Relaxed structures from a DFT study of the reaction O-AlMeCl* + O → O-AlCl(CH2)* + OH (hydrogen abstraction by a radical; following O-H* + AlMe2Cl → O-AlMeCl* + CH4; the grafted Al is bonded to one O and two OH of the surface) on hydroxylated α-Al2O3(0001), with 15.3 bridging OH per nm²

They can include metastable forms, forms that only their symmetry keeps from distorting, and reference structures, such as a clean host or a free molecule. Many lattices were held, and may come from another functional. Learned potentials proposed many of the starting structures, and made any amorphous part.

A slab (50 Al, 1 C, 1 Cl, 22 H and 84 O atoms, net moment 1 μB), relaxed in r2SCAN+rVV10 with the first 35 atoms held:
158
Lattice="12.5758 0 0 -6.2879 10.891 0 0 0 25" pbc="T T F"
Al 0.001 0 6
Al 8.085 1.556 6
Al 3.594 3.112 6
Al -0.897 4.668 6
Al 7.187 6.224 6
Al 2.696 7.78 6
Al -1.796 9.335 6
O 11.002 0.59 6.137
O 1.299 1.069 6.137
O 3.871 1.453 6.137
O 6.511 2.146 6.137
O 9.383 2.625 6.137
O -0.621 3.009 6.137
O 2.019 3.702 6.137
O 4.892 4.181 6.137
O 7.464 4.565 6.137
O -2.472 5.258 6.137
O 0.401 5.737 6.137
O 2.972 6.121 6.137
O 5.612 6.814 6.137
O -4.091 7.293 6.137
O -1.519 7.677 6.137
O 1.121 8.369 6.137
O 3.994 8.848 6.137
O 6.565 9.233 6.137
O -3.37 9.925 6.137
O -0.498 10.404 6.137
O 2.074 10.788 6.137
Al 5.39 1.038 7.002
Al 0.899 2.594 7.002
Al 8.984 4.149 7.002
Al 4.492 5.705 7.002
Al 0.001 7.261 7.002
Al -4.49 8.817 7.002
Al 3.594 10.373 7.002
Al 2.696 0.52 7.278
Al 10.781 2.077 7.28
Al 6.288 3.63 7.277
Al 1.796 5.185 7.279
Al -2.692 6.742 7.28
Al 5.39 8.3 7.277
Al 0.897 9.854 7.277
O 4.277 0.062 8.276
O 6.79 0.555 8.27
O 9.6 0.932 8.277
O -0.216 1.625 8.278
O 2.295 2.116 8.272
O 5.107 2.487 8.271
O 7.867 3.182 8.284
O 10.379 3.672 8.278
O 0.615 4.044 8.277
O 3.378 4.736 8.277
O 5.891 5.232 8.277
O 8.696 5.598 8.284
O -1.114 6.288 8.281
O 1.398 6.78 8.274
O 4.211 7.157 8.279
O 6.968 7.847 8.283
O -3.094 8.336 8.277
O -0.282 8.708 8.274
O 2.484 9.402 8.278
O 4.993 9.896 8.279
O -4.772 10.268 8.274
Al 0.007 0.007 9.147
Al 8.086 1.549 9.147
Al 7.185 6.226 9.148
Al 2.693 7.778 9.137
Al 3.592 3.107 9.151
Al -0.895 4.666 9.157
Al -1.79 9.329 9.151
Al 5.379 1.027 9.6
Al 0.9 2.602 9.613
Al 8.979 4.152 9.611
Al 4.479 5.705 9.603
Al 0 7.253 9.613
Al -4.482 8.822 9.603
Al 3.594 10.377 9.609
O 3.864 1.677 10.444
O 6.702 2.016 10.436
O 4.715 4.08 10.439
O 1.31 8.266 10.448
O 6.573 9.467 10.448
O 8.366 0.12 10.461
O 11.187 0.48 10.468
O 1.113 0.967 10.461
O 9.194 2.521 10.463
O -0.624 3.236 10.463
O 2.209 3.595 10.461
O 7.435 4.797 10.484
O -2.293 5.147 10.467
O 0.22 5.628 10.471
O 2.972 6.354 10.462
O 5.784 6.7 10.485
O 8.295 7.184 10.459
O -1.52 7.899 10.459
O 3.818 8.741 10.47
O -3.182 9.813 10.461
O -0.68 10.294 10.457
Al 6.271 3.582 11.32
Al 5.419 8.321 11.345
Al 2.704 0.523 11.391
Al 10.78 2.081 11.392
Al 1.819 5.173 11.432
Al -2.69 6.741 11.392
Al 0.903 9.855 11.388
Al -0.018 0.035 11.717
Al 8.063 1.586 11.72
Al 3.567 3.143 11.726
Al -0.912 4.693 11.727
Al 7.171 6.263 11.718
Al 2.659 7.789 11.683
Al -1.813 9.356 11.719
O 5.134 2.673 12.503
O 6.943 0.447 12.592
H 4.819 0.608 12.645
O 9.598 1.112 12.568
O -0.43 1.544 12.625
O 2.453 1.992 12.6
O 7.634 3.143 12.578
O -2.055 3.564 12.596
H 8.402 3.742 12.599
O 0.617 4.213 12.58
O 3.204 4.662 12.593
O 8.686 5.767 12.57
O -1.33 6.212 12.624
O 1.546 6.68 12.59
H -0.576 6.829 12.649
O 4.235 7.307 12.623
O 6.77 7.791 12.598
O -2.948 8.224 12.594
H 7.526 8.405 12.63
O -0.27 8.883 12.559
O 2.295 9.305 12.613
O 5.148 9.763 12.604
H 3.024 9.949 12.632
O -4.772 10.436 12.562
O -2.216 10.876 12.614
H 0.321 2.165 12.661
O 5.989 5.222 12.753
H 5.284 2.862 13.447
H 6.475 4.736 13.446
H 4.236 7.889 13.396
H -2.591 7.954 13.445
H 5.595 9.494 13.414
H 7.278 0.201 13.458
H 9.773 1.342 13.482
H 2.822 1.762 13.458
H -1.701 3.303 13.45
H 0.813 4.434 13.492
H 8.846 5.984 13.49
H 1.842 6.521 13.501
H -0.103 9.112 13.474
H -4.595 10.698 13.467
Al 4.29 5.552 13.62
C 3.401 6.545 15.095
Cl 5.116 4.015 15.2
H 3.168 7.616 15.169
H 3.149 6.045 16.032

A slab (50 Al, 1 C, 1 Cl, 22 H and 84 O atoms, net moment 1 μB), relaxed in r2SCAN+rVV10 with the first 35 atoms held:
158
Lattice="12.5758 0 0 -6.2879 10.891 0 0 0 25" pbc="T T F"
Al 0.001 0 6
Al 8.085 1.556 6
Al 3.594 3.112 6
Al -0.897 4.668 6
Al 7.187 6.224 6
Al 2.696 7.78 6
Al -1.796 9.335 6
O 11.002 0.59 6.137
O 1.299 1.069 6.137
O 3.871 1.453 6.137
O 6.511 2.146 6.137
O 9.383 2.625 6.137
O -0.621 3.009 6.137
O 2.019 3.702 6.137
O 4.892 4.181 6.137
O 7.464 4.565 6.137
O -2.472 5.258 6.137
O 0.401 5.737 6.137
O 2.972 6.121 6.137
O 5.612 6.814 6.137
O -4.091 7.293 6.137
O -1.519 7.677 6.137
O 1.121 8.369 6.137
O 3.994 8.848 6.137
O 6.565 9.233 6.137
O -3.37 9.925 6.137
O -0.498 10.404 6.137
O 2.074 10.788 6.137
Al 5.39 1.038 7.002
Al 0.899 2.594 7.002
Al 8.984 4.149 7.002
Al 4.492 5.705 7.002
Al 0.001 7.261 7.002
Al -4.49 8.817 7.002
Al 3.594 10.373 7.002
Al 2.696 0.52 7.278
Al 10.781 2.077 7.28
Al 6.288 3.63 7.277
Al 1.796 5.185 7.279
Al -2.692 6.742 7.28
Al 5.391 8.301 7.277
Al 0.897 9.854 7.277
O 4.277 0.062 8.276
O 6.789 0.555 8.269
O 9.6 0.933 8.277
O -0.216 1.625 8.278
O 2.295 2.116 8.273
O 5.107 2.487 8.272
O 7.867 3.183 8.285
O 10.379 3.673 8.278
O 0.615 4.044 8.277
O 3.378 4.736 8.277
O 5.891 5.232 8.277
O 8.695 5.598 8.285
O -1.114 6.288 8.281
O 1.398 6.78 8.274
O 4.211 7.157 8.279
O 6.968 7.847 8.283
O -3.094 8.336 8.277
O -0.282 8.708 8.274
O 2.484 9.403 8.277
O 4.993 9.896 8.278
O -4.772 10.268 8.274
Al 0.007 0.008 9.147
Al 8.086 1.549 9.147
Al 7.185 6.227 9.148
Al 2.693 7.779 9.137
Al 3.593 3.107 9.152
Al -0.895 4.666 9.157
Al -1.79 9.329 9.151
Al 5.379 1.027 9.6
Al 0.9 2.603 9.613
Al 8.979 4.152 9.611
Al 4.479 5.706 9.602
Al -0.001 7.254 9.612
Al -4.482 8.823 9.603
Al 3.595 10.378 9.608
O 3.865 1.678 10.444
O 6.703 2.016 10.436
O 4.715 4.081 10.441
O 1.309 8.267 10.448
O 6.572 9.468 10.448
O 8.366 0.121 10.461
O 11.188 0.48 10.468
O 1.113 0.969 10.462
O 9.193 2.522 10.463
O -0.624 3.236 10.462
O 2.21 3.596 10.462
O 7.435 4.797 10.486
O -2.293 5.148 10.467
O 0.22 5.629 10.471
O 2.971 6.355 10.461
O 5.784 6.7 10.485
O 8.295 7.184 10.459
O -1.52 7.9 10.459
O 3.818 8.742 10.468
O -3.182 9.814 10.461
O -0.68 10.294 10.457
Al 6.272 3.581 11.319
Al 5.418 8.321 11.345
Al 2.704 0.524 11.391
Al 10.781 2.082 11.392
Al 1.819 5.175 11.431
Al -2.69 6.742 11.393
Al 0.903 9.856 11.387
Al -0.018 0.035 11.718
Al 8.064 1.586 11.72
Al 3.567 3.146 11.729
Al -0.912 4.693 11.726
Al 7.171 6.264 11.719
Al 2.66 7.79 11.682
Al -1.813 9.357 11.718
O 5.135 2.674 12.502
O 6.944 0.447 12.593
H 4.818 0.61 12.647
O 9.599 1.113 12.568
O -0.429 1.545 12.625
O 2.454 1.995 12.601
O 7.634 3.144 12.578
O -2.055 3.565 12.596
H 8.403 3.742 12.599
O 0.617 4.213 12.577
O 3.204 4.667 12.597
O 8.687 5.769 12.57
O -1.329 6.213 12.624
O 1.545 6.682 12.589
H -0.577 6.831 12.648
O 4.237 7.308 12.614
O 6.77 7.792 12.598
O -2.948 8.225 12.594
H 7.525 8.408 12.63
O -0.269 8.884 12.559
O 2.295 9.305 12.613
O 5.147 9.764 12.604
H 3.026 9.948 12.633
O -4.771 10.437 12.562
O -2.216 10.876 12.614
H 0.321 2.166 12.66
O 5.992 5.225 12.762
H 5.284 2.86 13.447
H 6.481 4.735 13.448
H 4.243 7.881 13.395
H -2.592 7.956 13.445
H 5.588 9.495 13.417
H 7.287 0.195 13.454
H 9.774 1.342 13.482
H 2.823 1.766 13.46
H -1.7 3.304 13.45
H 0.815 4.426 13.491
H 8.846 5.986 13.49
H 1.833 6.517 13.499
H -0.104 9.117 13.474
H -4.594 10.699 13.467
Al 4.296 5.552 13.626
C 3.455 6.595 15.099
H 3.064 7.623 15.08
Cl 5.088 3.997 15.196
H 3.373 6.187 16.107
